Calculated properties

r2SCAN (VASP) gives rhodium on an aluminum site at a coherent twin boundary (CTB) on (111) in aluminum (space group Fm-3m) (remark: this method missed its lab check) a change in fault energy per 1% of sites, estimated for a dilute random solid solution of 6.3 mJ/m². r2SCAN gives Rh on Zr's site in monoclinic ZrO2 (space group P21/c) (net spin 1 μB at charge -4 and 0 μB at charge -5, in a metastable form at charge -4) (remark: one charge is never the lowest (negative U); it has rearranged away from the named sites; a lower electronic state was found; one vibration describes it poorly; the carrier changes its orbital on the way; the host also self-traps holes; such barriers missed their lab check, and real ones can be far lower) a Marcus barrier height for hole trapping at the defect with charge -5 of 1.15 eV. r2SCAN+rVV10 gives the reaction SnH4(g) → SnH3* + H* (dissociative adsorption) at two top atoms that surface each other across a trough (bare Si and bare Si) on H/Si(110) surface, H-covered everywhere but the reaction site (cell cross-section 1.25 nm² parallel to the surface) a new Sn-Si bond length in the product of 2.59 Å and a new H-Si bond length in the product of 1.49 Å. a mean-field microkinetic model on rev-vdW-DF2 (worse than guessing on published processes) gives thermal ALD of Al3Ti on Al-terminated Al3Ti(110) from TiBr4, then Al(CH3)3 (doses: 10 Pa for 2 s then 100 Pa for 10 s, with 5 s purges) (remark: this model missed its lab check; saturation is unsure, as dense layers rebuild the surface; the cycles deposit an excess of the co-reactant's metal, with solid C favoured; the co-reactant alone keeps depositing its own metal) a net growth per cycle (GPC) of Al at 400 °C of 2.4 atoms/nm² and a net growth per cycle (GPC) of Ti at 400 °C of 0.00 atoms/nm². rev-vdW-DF2 predicts that MoCl3 adsorbed on Mo(110) (remark: this method missed its lab check; some starts fell apart, so it may be short-lived) has an E<sub>ads</sub> (negative if bound) of -4.92 eV and an energy of formation from Mo(s), HCl(g) and H<sub>2</sub>(g) of -3.84 eV. optB88-vdW//rev-vdW-DF2 predicts that the carbon-depositing step CCN* → CN* + C* on silicon-terminated TaSi<sub>2</sub>(10-12) (remark: the same calculation in rev-vdW-DF2 missed its lab check; the surface itself rearranges) has an E<sub>a</sub> from the adsorbed reactant of 1.35 eV. HSE06 on r2SCAN+rVV10 geometries gives a free-standing (011) film of 6 cation layers cut from monoclinic (P21/c) Hf0.5Zr0.5O2 (Hf and Zr in alternate planes, bare) (remark: not checked against measurements; the k-mesh can miss a band edge) an E<sub>ea</sub> relative to the bulk conduction-band edge (mean of both sides) of 1.62 eV. LDA predicts that calcium-doped wurtzite ZnO (8.33% of cation sites) ((0001) monodomain film, in-plane biaxial strain -1%, a single quasi-random Zn<sub>44</sub>Ca<sub>4</sub>O<sub>48</sub> configuration) (remark: the same calculation in r2SCAN+rVV10 missed its lab check) has a d33,f (clamped film, out-of-plane) of 5.83 pm/V. r2SCAN+rVV10 gives the etch step CHF3(g) → CHF2 (on 1 O) + F (on 2 In) (CHF3 breaking its C-F bond) on In<sub>2</sub>O<sub>3</sub>(111) (bixbyite, Ia-3, clean surface) (computational cell spanning 1.78 nm² in the surface plane) an E<sub>HOMO</sub> − E<sub>vac</sub> of the slab before reaction of -6.52 eV, a pre-reaction lowest unoccupied energy level of the slab with respect to vacuum of -5.13 eV and an outward dipole moment of the cell at the TS relative to the unreacted surface of 0.54 e Å. optB88-vdW//rev-vdW-DF2 predicts that the reaction Al(CH3CH(CH2)CH3)2* + Ti(N(CH3)2)2Cl2* → Al(CH3CH(CH2)CH3)2Cl* + Ti(N(CH3)2)2Cl* on Al-terminated γ-TiAl(110) (remark: this method puts whole depositions too far uphill) has a reaction energy for separately adsorbed reactants and products of 0.09 eV. harmonic transition-state theory on rev-vdW-DF2 gives the reaction Ru(C6H6)(chd)* → Ru(cyclo[CCHCHCHCHCH])(chd)* + H* on Ru(0001) precovered with 7.5 O per nm² (1.59 nm² cell, chd: 1,3-cyclohexadiene) (remark: this method missed its lab check on clean surfaces' barriers; the barrier may be too high, as the path starts above the reactants' lowest state; may be too fast, as any rise to the separated fragments isn't counted) a lg(k<sub>fwd</sub>/s⁻¹) at 200 °C of 5.0, a lg(k<sub>fwd</sub>/s⁻¹) at 300 °C of 6.5 and a lg(k<sub>fwd</sub>/s⁻¹) at 400 °C of 7.5. r2SCAN+rVV10 predicts that CH<sub>4</sub> adsorbate on a hydroxylated monoclinic HfO<sub>2</sub>(-111) surface with terminal and bridging OH coverages of 2.3 and 2.3 per nm², respectively (associative (non-dissociative) adsorption at 0.76 nm⁻²) has a distortion energy of the surface on adsorption of 0.02 eV, a deformation energy of the adsorbate of 0.01 eV, an interaction energy of the deformed adsorbate and surface of -0.33 eV, a non-local van der Waals contribution to the adsorption energy of -0.15 eV, a change in zero-point vibrational energy on adsorption of 0.04 eV and a highest harmonic vibrational frequency of the adsorbate of 3141 cm⁻¹.